First-principles data

Formula & Space group & Theory & Result \\
\hline
Ca2ZnBiSb & Cmc21 & r2SCAN+rVV10 & electrons per atom (filled shells, Zn 3d) 10; band centre from the valence band top (filled shells, Zn 3d) -7.70 eV; electrons per atom (filled shells, Bi 6s) 1.8; band centre from the valence band top (filled shells, Bi 6s) -11.02 eV; electrons per atom (filled shells, Bi 6p) 4.8; band centre from the valence band top (filled shells, Bi 6p) -2.21 eV \\
rhombohedral Pt$_2$RbTe$_3$ & No. 166 & r2SCAN+rVV10 & electrons per atom (filled shells, Rb 4p) 6.0; band centre from the valence band top (filled shells, Rb 4p) -11.45 eV; electrons per atom (filled shells, Pt 5d) 9.0; band centre from the valence band top (filled shells, Pt 5d) -2.99 eV; electrons per atom (filled shells, Te 5s) 1.8; band centre from the valence band top (filled shells, Te 5s) -11.43 eV \\